{"compound": "amorphous InGaZnO4 (cooled at 270 K/ps)", "system": "Ga atom (bonded to 4 O; 3.86 Å from the defect) at interstitial H (charge -1; as a hydroxyl; nearest metals Ga at 2.5 Å, Ga at 2.6 Å, Zn at 2.6 Å, Ga at 2.8 Å and Zn at 2.9 Å)", "method": "DFT (r2SCAN)", "remark": "such values missed their lab check; a learned potential made the glass; it may ionize in a larger cell; metals trap two of the electrons, and in HSE06 such forms are almost never as stable as charge +1", "⁷¹Ga C_Q [MHz]": 18.2, "asymmetry parameter η of the electric field gradient tensor": 0.25}